{"formula": "NiOsO4", "sg": "Cmmm", "xc": "r²SCAN", "largest atomic moment [μB]": 1.43, "magnetisation [T]": 0.18, "size of the spin polarisation at Fermi level [%]": 32, "lead of parallel spins over the best other order [meV per magnetic atom]": 28}
{"formula": "Nb2MnFe3", "sg": "P63/mmc", "xc": "r²SCAN", "largest atomic moment [μB]": 2.79, "magnetisation [T]": 0.30, "size of the spin polarisation at Fermi level [%]": 5, "lead of parallel spins over the best other order [meV per magnetic atom]": -48}
{"formula": "Mn5Ga3", "sg": "P4/mmm", "xc": "r²SCAN", "largest atomic moment [μB]": 3.87, "magnetisation [T]": 0.00, "size of the spin polarisation at Fermi level [%]": 0.00, "lead of parallel spins over the best other order [meV per magnetic atom]": -91}
{"formula": "NpNbO4", "sg": "C2/c", "xc": "r²SCAN", "largest atomic moment [μB]": 3.38, "magnetisation [T]": 0.00, "lead of parallel spins over the best other order [meV per magnetic atom]": -5}
{"formula": "CrNi3Sb4", "sg": "P-3m1", "xc": "r²SCAN", "remark": "the magnetic order is undecided", "largest atomic moment [μB]": 3.36, "magnetisation [T]": 0.30, "size of the spin polarisation at Fermi level [%]": 12, "lead of parallel spins over the best other order [meV per magnetic atom]": 2}
{"formula": "MnTa4S8", "sg": "P63/mmc", "xc": "r²SCAN", "largest atomic moment [μB]": 4.12, "magnetisation [T]": 0.19, "size of the spin polarisation at Fermi level [%]": 17, "lead of parallel spins over the best other order [meV per magnetic atom]": 10, "observed": "Mn0.25TaS2 (alloy): ordered moment 4.2 μB (for Mn, 4.2 K)"}
{"formula": "FeB-type MnB", "sg": "Pnma", "xc": "r²SCAN", "largest atomic moment [μB]": 2.15, "magnetisation [T]": 1.46, "size of the spin polarisation at Fermi level [%]": 27, "lead of parallel spins over the best other order [meV per magnetic atom]": 114, "observed": "saturation moment per atom 0.96 μB (extrapolated to 0 K)"}
{"formula": "YMn2GeSi", "sg": "I4mm", "xc": "r²SCAN", "largest atomic moment [μB]": 3.36, "magnetisation [T]": 0.00, "size of the spin polarisation at Fermi level [%]": 0.00, "lead of parallel spins over the best other order [meV per magnetic atom]": -44}
{"formula": "NiGeO3", "sg": "R-3", "xc": "r2SCAN+U+rVV10", "largest atomic moment [μB]": 1.69, "magnetisation [T]": 0.00, "lead of parallel spins over the best other order [meV per magnetic atom]": -3}
{"formula": "EuAgF4", "sg": "I41/amd", "xc": "r²SCAN", "remark": "the magnetic order is undecided", "largest atomic moment [μB]": 6.03, "magnetisation [T]": 0.79, "lead of parallel spins over the best other order [meV per magnetic atom]": 1}
{"formula": "Co7O2(AsO6)(AsO4)", "sg": "Imma", "xc": "r2SCAN+U", "largest atomic moment [μB]": 2.59, "magnetisation [T]": 0.00, "lead of parallel spins over the best other order [meV per magnetic atom]": -26}
{"formula": "CoRu3", "sg": "P-6m2", "xc": "r²SCAN", "largest atomic moment [μB]": 1.82, "magnetisation [T]": 0.37, "size of the spin polarisation at Fermi level [%]": 15, "lead of parallel spins over the best other order [meV per magnetic atom]": 22.5}
{"formula": "CrNbO4", "sg": "I41md", "xc": "r²SCAN", "largest atomic moment [μB]": 2.37, "magnetisation [T]": 0.00, "lead of parallel spins over the best other order [meV per magnetic atom]": -3}
{"formula": "Sr2BiOsO6", "sg": "C2/m", "xc": "r²SCAN", "largest atomic moment [μB]": 1.37, "magnetisation [T]": 0.00, "lead of parallel spins over the best other order [meV per magnetic atom]": -38}
{"formula": "Fe5Co", "sg": "Cmmm", "xc": "r²SCAN", "largest atomic moment [μB]": 2.89, "magnetisation [T]": 2.53, "size of the spin polarisation at Fermi level [%]": 53, "lead of parallel spins over the best other order [meV per magnetic atom]": 123}
{"formula": "Mn6Si2B", "sg": "P-62m", "xc": "PBEsol", "remark": "the magnetic order is undecided", "largest atomic moment [μB]": 1.80, "magnetisation [T]": 0.00, "size of the spin polarisation at Fermi level [%]": 0.00, "lead of parallel spins over the best other order [meV per magnetic atom]": -2}